Computed values

sapphire (aluminum(III) oxide), Rh interstitial (Rh_i), charge +2, spin 1/2, about Ci symmetry | PBEsol on HSE06 geometries | net spin on all the Al atoms 0.00 electrons | net spin on all the O atoms 0.34 electrons | net spin on all the Rh atoms 0.66 electrons